| formula | space group | case | method | volume [Å³ per atom] |
|---|---|---|---|---|
| tetragonal LaBiAl2O6 | P42/mcm, No. 132 | - | DFT (PBE) | 11 |
| tetragonal ordered Ca3AsCl1.5Br1.5 | P-4m2, No. 115 | - | DFT (PBEsol) | 28 |
| BiSbTe3 | R3m | -4.5% uniaxial strain along [11-20] | PBE+D3(BJ) | 32 |
| CaTi2GeO6 | Fm-3m | at 6 GPa | CHGNet 0.3.0 (machine-learned potential) | 11 |